First-principles data

1. Bi₃V₃N₈ (space group Pm), +2.4% uniaxial deformation along [100], cell otherwise fixed: PBE mean nearest-neighbor separation 1.921 Å, shortest Bi–neighbor distance in the first coordination shell 2.199 Å, maximum first-shell bond length around bismuth 2.346 Å
2. ScAlN₂ (space group C2/m): r2SCAN calculated energy band gap 1.17 eV
3. InGaO3 (space group I4/mcm), at 2.5 GPa: PBEsol conduction-band effective mass 0.15 mₑ
4. SiSn (space group P3m1): PET-OMat-S (machine-learned potential) V/N 27.8 Å³ per atom
5. rock-salt TiN (space group Fm-3m): PBE E_form -1.69 eV/atom [expt.: formation enthalpy = -337.9 kJ/mol (fcc metal lattice, 298 K)]
6. Mg₂Zn₃O₅ (space group R3m): r2SCAN conduction-band effective mass 0.26 mₑ
7. MgCd₃Zn₂Te₆ (space group P3m1), -1% biaxial strain parallel to (0001): PBE0@PBE calculated Eg (direct) 2.424 eV
8. HfZr₂N₃ (space group P-3m1): PET-OMat-S (machine-learned potential) bulk modulus B 234 GPa
9. Ta₂Nb₂WC₅ (space group R-3m), -2% biaxial strain parallel to (0001): PBE (remark: doubtful: the k-mesh, or the interpolation on it, may be too coarse) electronic density of states near the Fermi level (within about 0.2 eV) 0.345 states/eV per atom
10. Sr₂MnCoO₆ (space group P4/mmm), -0.5% biaxial strain parallel to (110): PBE out-of-plane strain ε⊥ for the (110) orientation 0.316 %
11. Ni₆PbSb (space group P4/mmm): MACE-MPA-0 (machine-learned potential) (remark: without LO-TO splitting) highest Γ-point phonon frequency 215 cm^-1
12. ScGaO₃ (space group R32): PBE C33 274.1 GPa, C44 68.92 GPa, Poisson's ratio (Voigt–Reuss–Hill average) 0.315, longitudinal acoustic velocity (polycrystalline average) 7.651 km/s, transverse wave speed cT in a polycrystalline solid 3.973 km/s, elastic-constant Debye temperature TD 595.3 K